compound	system	functional	remark	⁶⁷Zn C_Q [MHz]	EFG asymmetry parameter η
amorphous InGaZnO4 of low density (4.75 g/cm³)	Zn atom (bonded to 2 O; to 3 O without the defect; 1.61 Å from the defect) at an O vacancy (charge 0; the missing O was bonded to 2 In and 1 Zn; nearest metals Zn at 1.6 Å, In at 1.9 Å, In at 2.5 Å, Ga at 3.0 Å and Ga at 3.5 Å)	r²SCAN	such values missed their lab check; a learned potential made the glass	45.1	0.43